HSE06-D3(BJ)//r²SCAN+rVV10 gives the reaction Ga-O-H* + GaMe3 → Ga-O-GaMe2* + CH4 (next cycle's ligand exchange; following O-H* + GaMe3 → O-GaMe2* + CH4 and then O-GaMe2* + H2O → O-GaMe(OH)* + CH4 and then O-GaMe(OH)* + H2O → O-Ga(OH)2* + CH4; the grafted Ga is bonded to one O and one OH of the surface) on α-cristobalite SiO2(101) at a hydroxyl coverage of 4.9 nm⁻² (one OH per silanol Si) (periodic cell with a 1.63 nm² cross section) (remark: the starting surface has a lower form) a theoretical gap of the thin slab with its surface states (before the step) of 7.13 eV, a highest occupied level of the slab (before the step, relative to vacuum) of -8.66 eV, a lowest unoccupied level of the slab (before the step, relative to vacuum) of -1.53 eV, a theoretical gap of the thin slab with its surface states (at the transition state) of 5.51 eV, a theoretical gap of the thin slab with its surface states (after the step, with any gaseous product gone) of 5.96 eV and a highest occupied level of the slab (after the step, with any gaseous product gone, relative to vacuum) of -7.35 eV.